Calculated properties

- neutral aqueous hydrolysis of Hf(OH)F2–OHf(OH)3 (a cluster mimicking HfO2) at the Hf–O bond, 3 further explicit waters, in pure water, hydrolysis: ωB97M-V/C-PCM//B3LYP-D4 (remark: this method missed its lab check; the metal has fewer neighbors than in many solids, so may react far more easily than its film; the metal may hold too few waters; ωB97M-V's barriers on metals are below measured ones; forms with a further bridge, which can be much lower, were left out) largest free energy barrier at 25 °C measured from the reactants or any preceding minimum 73.1 kJ/mol, log₁₀(k_TST/s⁻¹) per bond (pure H₂O, 25 °C) 0.0
- a C vacancy with added H near the interface of SiO2 on the polar faces of 4H-SiC, 3.8 Å into the 4H-SiC from interface 1, the Si face, (0001), of 4H-SiC against SiO2: TASK (remark: one site in one model; shallow levels aren't counted; the passivant doesn't stay bonded at the defect) stable charge state in the p-type limit (EF at the top of the 4H-SiC valence band) 3 e, most stable charge state when EF lies at the CBM of 4H-SiC -1 e
- rutile SnO2 (space group P4_2/mnm), Zn_Sn–Zn_Sn, charge -3, spin 1/2, about Cs symmetry, nucleus: Sn with 6 O at 2.00 to 2.10 Å, 2.1 Å from the atom with the most spin: DFT-HSE06 (remark: the isotropic part lacks core polarization) A(¹¹⁹Sn) principal value (smallest in magnitude) 215 MHz, ¹¹⁹Sn HFC tensor principal value (second largest in magnitude) 219 MHz, principal ¹¹⁹Sn hyperfine coupling constant of largest magnitude 243 MHz
- LiF (100) surface, ligand transfer F* + Si(CH3)4 → CH3* + SiF(CH3)3, which hands CH3 to a top Li atom (originally bonded to 5 F), 1.18 nm² cell: r²SCAN+rVV10 atomic charge of the reacting Li atom at the transition state from Bader analysis 0.90 e, atomic charge of the reacting F atom at the transition state from Bader analysis -0.93 e, atomic charge of the reacting Si atom at the transition state from Bader analysis 3.01 e, atomic charge of the reacting C atom at the transition state from Bader analysis -0.50 e
- V_O near the orthorhombic Hf0.5Zr0.5O2(100)/amorphous Al2O3 interface, 2.8 Å into the orthorhombic Hf0.5Zr0.5O2 from interface 2, at a site bonded to 2 Hf + 2 Zr: DFT-HSE06 (remark: one site in one model) M_tot (spin) for charge state -1 1 μB, smallest Hf-Zr spacing across the vacancy for defect charge -1 3.25 Å, Hirshfeld spin population of the most spin-polarized atom, Zr, charge state -1 0.33 μB
- a-SiCN:H with 21 at.% H (modeled as Si46N32C26H28), reaction Si-H + HCl → Si-Cl + H2 of one molecule with one Si-H bond, at one 1.49 Å bond picked for a low transition state and for a low product, with the attacked Si bonded to 1 H, 2 N and 1 C, and the leaving H to 1 Si: r²SCAN+rVV10 (remark: the glass is a bond-switching model; this glass's gap and easiest reactions may be those of defects) zero-point energy correction to the pre-reaction complex energy (relative to the free gas and the empty glass) 0.04 eV, ΔZPE‡ relative to the separated gas molecule and glass host 0.01 eV, ZPE correction to the reaction energy (relative to the free gas and the empty glass, by-product removed to the gas phase) -0.09 eV
- amorphous Al2O3 on amorphous InGaZnO4, O atom (bonded to 1 O at 1.45 Å and 2 Zn at 2.15 to 2.17 Å; bonded to the added O; 5.4 Å into the amorphous InGaZnO4 from the interface) at interstitial O (charge 0; 5.3 Å into the amorphous InGaZnO4 from the interface) in a stack: r²SCAN ΔSCF on HSE06 geometries (remark: atoms' shifts narrowly missed their lab check; one small model of the interface; includes a wider rearrangement of the stack) O 1s CLS vs. mean BE inside defect-free a-InGaZnO4 1.33 eV
- 5-atom Zn cluster on hydroxylated monoclinic HfO2(-111), with 2.3 terminal OH and 2.3 bridging OH per nm², lowest form found, unreacted with the surface: rev-vdW-DF2 (remark: the same calculation in r2SCAN+rVV10 missed its lab check; a cluster changed between flat and heaped in this method; the flat form isn't level) cluster binding energy per atom vs. separated adatoms on the surface (positive = bound) 0.09 eV, energy cost of splitting off one atom as an isolated adatom 0.16 eV, ΔE per atom relative to bulk metal 0.73 eV, average binding energy per atom of the supported cluster, free-atom reference (positive = bound) 0.38 eV, energy to split into supported clusters of 3 and 2 atoms 0.44 eV
- protonolysis reaction Sn(CH3O)2Cl2(g) + CH3OH(g) → Sn(CH3O)3Cl(g) + HCl(g): PW6B95-D3(BJ)//ωB97X-D3(BJ) enthalpy change from reactants to products at 298 K 61.4 kJ/mol
- an extra La atom in amorphous Al3O3N, Fermi level at mid-gap: PBEsol on r²SCAN geometries (remark: not checked against measurements; a learned potential made the glass) equilibrium charge state 3 e
- pristine Pt(111), Si atom (in C3H9Si; bonded to 3 C, and to Pt of the surface) of the adsorbed product of the step SiHMe3 → SiMe3* + H*, coverage 0.94 per nm²: PBEsol ΔSCF on r²SCAN+rVV10 geometries (remark: not checked against measurements; the program warned about the relaxation's electronic state; the product may have lower forms) core-level Si 2p3/2 binding-energy shift (relative to Si bonded to H and 3 C in gaseous SiHMe3, after adding the adsorbate-free surface's work function) -1.11 eV
- elementary step SiHCl3(ads) → SiHCl2(ads) + Cl(ads) on CsCl-structured RuSi(110) terminated by both Ru and Si, at PF3 precoverage of 3.1 nm⁻², 0.97 nm² cell: RPBE//rev-vdW-DF2 (remark: the path may rise further; only an estimate, as no saddle converged) transition-state energy relative to the separately adsorbed products 0.91 eV, transition-state energy referenced to the vapor-phase reactant 1.54 eV
- MoO2(acac)2 adsorbed on Mo(110) precovered with 14.3 Al per nm², 1.75 nm² cell, acac: acetylacetonate: optB88-vdW//rev-vdW-DF2 (remark: the same calculation in rev-vdW-DF2 missed its lab check on clean surfaces) E_ads (negative if bound) -5.40 eV
- amorphous indium zinc oxide with an atomic In:Zn ratio of 1:2, In atom (bonded to 5 O; 3.94 Å from the defect) at an O vacancy (charge +2; the missing O was bonded to 2 In and 2 Zn; nearest metals Zn at 2.1 Å, Zn at 2.3 Å, In at 2.4 Å, In at 2.4 Å and Zn at 2.8 Å): DFT-r2SCAN (remark: such values missed their lab check, which had only other elements; a learned potential made the glass; includes a lasting rearrangement of the glass) quadrupole coupling constant C_Q of ¹¹⁵In 164 MHz, electric-field-gradient (EFG) asymmetry η 0.68
- gaseous AlH2(NH3), name: amminedihydridoaluminium: binary-encounter-Bethe (BEB) theory on G0W0 levels//ωB97X-D3(BJ) (remark: not checked against measurements) electron-impact TICS at 50 eV 8.21 Å², electron-impact TICS at 70 eV 8.07 Å², electron-impact TICS at 100 eV 7.41 Å², electron-impact TICS at 200 eV 5.46 Å², electron-impact TICS at 500 eV 3.04 Å², electron-impact TICS at 1000 eV 1.81 Å²
- α-cristobalite SiO2(101) with a single-silanol density of 4.9 nm⁻², reaction O-H* + SiMe(OMe)3 + MeNH2 → O-SiMe(OMe)2* + MeOH + MeNH2 (first ligand exchange), 1.63 nm² cell: HSE06-D3(BJ)//r²SCAN+rVV10 with a ωB97M-V cluster correction (remark: not checked against measurements) pre-reaction co-adsorption energy of both molecules, negative if bound -1.91 eV, net energy change from isolated reactants to isolated products -0.65 eV, energy of reaction with all products still adsorbed, relative to the isolated reactants -1.75 eV, desorption energy of the two gas-phase products 1.09 eV
- gas-phase formation of GaHF2 and SiF(CH3)3 from GaF3 and SiH(CH3)3 via ligand exchange: PW6B95-D3(BJ)//ωB97X-D3(BJ) (remark: not checked against measurements) enthalpy of activation at 298 K (singlet pathway, from separated reactants) -23.2 kJ/mol
- Zn diffusing along the (10-12)[1-210] STGB of hcp Ru: DFT-PBEsol (remark: the same calculation in r2SCAN missed its lab check) Q ∥ [1-210] (incl. any defect formation) 3.71 eV, Q ∥ [10-1-1] (incl. any defect formation) 4.09 eV
- AsGaIn≡As• defect near the interface of Al2O3 on As-ended In0.5Ga0.5As(001), 1.3 Å into the In0.5Ga0.5As from interface 1, the upper As-terminated (001) face of In0.5Ga0.5As against Al2O3, total charge 0, reaction: As-H + NH3 → As-NH2 + H2: r²SCAN+rVV10 (remark: one path at one site in one model; may include a change elsewhere in the stack; not checked against measurements) ETS − EIS 2.06 eV, reverse barrier 0.97 eV, energy of the final state relative to the initial state 1.09 eV
- amorphous InGaZnO4 slab bearing 6.9 OH per square nanometer of surface, band of the Al-O stretch of O bonded to Al and two Zn (one mode per cell) at the reacting site after the step O-AlCl2* + H2O → O-AlCl(OH)* + HCl (earlier: AlCl3 monomer binds at O-H and loses Cl as HCl), 1.2 nm² cell: r²SCAN+rVV10 (remark: one small patch, and a learned potential made the glass; noisy force constants; the product may have lower forms) Cartesian force constant of the bonded pair projected onto the bond axis 18.4 eV/Å², contrib. of named motion to band 65 %
- Si, Al_Si–Te_Si, charge 0, spin 1/2, about C3v symmetry, nucleus: Si with 4 Si at 2.36 Å, 4.26 Å from the atom with the most spin, mean of 3 alike: PBEsol on HSE06 geometries (remark: the cell is far too small for this state; rough, as it's sensitive to the k-mesh; the isotropic part lacks core polarization) A_iso(²⁹Si) -12.8 MHz, axial spin-dipolar term b of the ²⁹Si A-tensor (A∥ = a_iso + 2b) 0.06 MHz
- a parallel bilayer of CdI2-type ZnBr2 on SnSe2 in AbC BcA stacking, sites lettered from the bottom, anions in capitals, strained to a common lattice: r²SCAN+rVV10 (remark: not checked against measurements) stacking energy relative to AbC AbC 4.47 meV per unit cell, d_int (distance between the layers' facing atomic planes) 3.288 Å, electrostatic potential of the top vacuum region relative to the bottom one 81.9 mV, interlayer breathing mode of rigid layers 26.7 cm^-1, interlayer charge transfer (electrons moved from the lower to the upper layer) -2.39 ×10¹² cm⁻²
- amorphous indium zinc oxide with an atomic In:Zn ratio of 2:1, Zn atom (neighbours O at 1.91, 1.92, 1.93 and 2.16 Å; nearest metal Zn at 2.71 Å; 2.91 Å from the defect) at an O vacancy (charge +2; the missing O was bonded to 3 In and 1 Zn; nearest metals In at 2.3 Å, In at 2.5 Å, In at 2.6 Å, In at 2.8 Å and Zn at 2.9 Å): LAK ΔSCF on r²SCAN geometries (remark: not checked against measurements; a learned potential made the glass; includes a lasting rearrangement of the glass; without the cell's charged background, about 0.2 eV higher per unit of positive charge) Zn 2p binding energy relative to the average for zinc in the defect-free film 0.11 eV
- amorphous In-Ga-Zn oxide (In:Ga:Zn = 1:3:6), Ga atom (neighbours O at 1.82, 1.83, 1.85 and 1.87 Å; nearest metal Zn at 3.05 Å), defect-free, quenched sample 6: HSE06 ΔSCF on r²SCAN geometries (remark: not checked against measurements; a learned potential made the glass) Ga 2p binding energy relative to the average for gallium in the defect-free film -0.30 eV